DFT results

gadolinium-doped zinc blende Al0.83Sc0.17N, 16.7 at.% on the cation sublattice (no applied stress, one SQS realization with cell contents Al32Sc8Gd8N48) was studied in r²SCAN+rVV10 (remark: not checked against measurements), where its energy relative to the wurtzite phase equals 98.6 meV per formula unit.
Within r²SCAN+rVV10, rock salt Ga0.75Sc0.25N with Lu on 12.5% of the cation sites (stress-free, one quasi-random Ga30Sc12Lu6N48 cell) (remark: this method missed its lab check) is found to have an energy relative to the wurtzite phase of 332.5 meV per formula unit.
nonpolar layered hexagonal AlN in which the layers are held flat and scandium substitutes for 50% of all cations while occupying only alternate basal layers (unstrained Al24Sc24N48 supercell) was studied in DFT (LDA) (remark: not checked against measurements), where its energy relative to the wurtzite phase equals 24.0 meV per formula unit.
Within DFT (LDA), h-BN-like GaN with 4.17% Y substitution on the cation sublattice, layers constrained to be planar (no applied stress, one SQS realization with cell contents Ga46Y2N48) (remark: not checked against measurements) is found to have an energy relative to the wurtzite phase of 448.0 meV per formula unit.
Within DFT-r2SCAN, rock-salt Al0.67Sc0.33N doped with 4.17 at.% Y (cation basis) (no applied stress, one SQS realization with cell contents Al30Sc16Y2N48) (remark: the same calculation in r2SCAN+rVV10 missed its lab check) is found to have an energy relative to the wurtzite phase of 177.3 meV per formula unit.
Within DFT-PBEsol, zinc blende Al0.83Sc0.17N with Y on 16.7% of the cation sites (stress-free, one quasi-random Al32Sc8Y8N48 cell) (remark: not checked against measurements) is found to have an energy relative to the wurtzite phase of 102.1 meV per formula unit.
zinc blende GaN with Hf on 6.25% of the cation sites and compensating vacancies on 2.08% of the cation sites (stress-free, one quasi-random Ga44Hf3N48 cell) was studied in DFT-PBEsol (remark: not checked against measurements), where its energy relative to the wurtzite phase equals 20.8 meV per formula unit.
Within HSE06 on r²SCAN+rVV10 geometries, rocksalt-structured GaN with substitutional Si (6.25% of cation sites) and charge-compensating cation vacancies (2.08% of cation sites) (no applied stress, one SQS realization with cell contents Ga44Si3N48) (remark: the same calculation in r2SCAN+rVV10 missed its lab check) is found to have an energy relative to the wurtzite phase of 891.3 meV per formula unit.
Within HSE06 on r²SCAN+rVV10 geometries, NaCl-type AlN with 8.33% Ca and 4.17% Ta substitution on the cation sublattice (no applied stress, one SQS realization with cell contents Al42Ca4Ta2N48) (remark: the same calculation in r2SCAN+rVV10 missed its lab check) is found to have an energy relative to the wurtzite phase of 314.4 meV per formula unit.
boron-doped zinc blende GaN, 25 at.% on the cation sublattice (no applied stress, one SQS realization with cell contents Ga36B12N48) was studied in DFT (LDA) (remark: not checked against measurements), where its energy relative to the wurtzite phase equals 10.7 meV per formula unit.
Within DFT (LDA), cubic zinc-blende (F-43m) AlN with 6.25% O on the anion sublattice and compensating cation vacancies on 2.08% of cation sites (unstrained Al47N45O3 supercell) (remark: not checked against measurements) is found to have an energy relative to the wurtzite phase of 48.3 meV per formula unit.
NaCl-type GaN with 4.17% Mg and 4.17% Zr substitution on the cation sublattice (no applied stress, one SQS realization with cell contents Ga44Mg2Zr2N48) was studied in HSE06 on r²SCAN+rVV10 geometries (remark: the same calculation in r2SCAN+rVV10 missed its lab check), where its energy relative to the wurtzite phase equals 819.8 meV per formula unit.
Within r²SCAN+rVV10, layered hexagonal AlN co-doped with 8.33 cat% Mg and 8.33 cat% Hf, held flat (no applied stress, one SQS realization with cell contents Al40Mg4Hf4N48) (remark: not checked against measurements) is found to have an energy relative to the wurtzite phase of 145.3 meV per formula unit.
Within r²SCAN+rVV10, magnesium-doped zinc blende ZnO, 4.17 at.% on the cation sublattice (no applied stress, one SQS realization with cell contents Zn46Mg2O48) (remark: not checked against measurements) is found to have an energy relative to the wurtzite phase of 18.4 meV per formula unit.
Within r²SCAN+rVV10, scandium-doped zinc blende AlN, 41.7 at.% on the cation sublattice (no applied stress, one SQS realization with cell contents Al28Sc20N48) (remark: not checked against measurements) is found to have an energy relative to the wurtzite phase of 51.9 meV per formula unit.
lanthanum-doped zinc blende AlN, 25 at.% on the cation sublattice (no applied stress, one SQS realization with cell contents Al36La12N48) was studied in DFT-r2SCAN (remark: not checked against measurements), where its energy relative to the wurtzite phase equals 152.5 meV per formula unit.
Within DFT-r2SCAN, zinc blende AlN with Hf on 12.5% of the cation sites and compensating vacancies on 4.17% of the cation sites (stress-free, one quasi-random Al40Hf6N48 cell) (remark: not checked against measurements) is found to have an energy relative to the wurtzite phase of 90.4 meV per formula unit.
Within HSE06 on r²SCAN+rVV10 geometries, h-BN-like GaN with 33.3% Y substitution on the cation sublattice, layers constrained to be planar (no applied stress, one SQS realization with cell contents Ga32Y16N48) (remark: not checked against measurements) is found to have an energy relative to the wurtzite phase of 252.8 meV per formula unit.
NaCl-type AlN with 16.7% Zn and 16.7% Hf substitution on the cation sublattice (no applied stress, one SQS realization with cell contents Al32Zn8Hf8N48) was studied in HSE06 on r²SCAN+rVV10 geometries (remark: the same calculation in r2SCAN+rVV10 missed its lab check), where its energy relative to the wurtzite phase equals 252.9 meV per formula unit.
zinc blende GaN co-doped with 25% Sr and 25% Sn on the cation sites (no applied stress, one SQS realization with cell contents Ga24Sr12Sn12N48) was studied in DFT-PBEsol (remark: not checked against measurements; a structure has almost no gap, so the k-mesh may be too coarse), where its energy relative to the wurtzite phase equals 64.5 meV per formula unit.
Within HSE06 on r²SCAN+rVV10 geometries, Be/O co-substituted zinc-blende AlN with cation-site Be and anion-site O fractions of 4.17% and 4.17% respectively (no applied stress, one SQS realization with cell contents Al46Be2N46O2) (remark: not checked against measurements) is found to have an energy relative to the wurtzite phase of 52.5 meV per formula unit.
h-BN-like Ga0.75Sc0.25N with 16.7% In substitution on the cation sublattice, layers constrained to be planar (no applied stress, one SQS realization with cell contents Ga28Sc12In8N48) was studied in DFT (LDA) (remark: not checked against measurements), where its energy relative to the wurtzite phase equals 230.7 meV per formula unit.
Within DFT-r2SCAN, ZB AlN:Be (Be on 12.5% of cation sites, compensating V_N on 4.17% of N sites) (no applied stress, one SQS realization with cell contents Al42Be6N46) (remark: not checked against measurements) is found to have an energy relative to the wurtzite phase of 86.4 meV per formula unit.
gallium-doped zinc blende AlN, 33.3 at.% on the cation sublattice (no applied stress, one SQS realization with cell contents Al32Ga16N48) was studied in HSE06 on r²SCAN+rVV10 geometries (remark: not checked against measurements), where its energy relative to the wurtzite phase equals 35.1 meV per formula unit.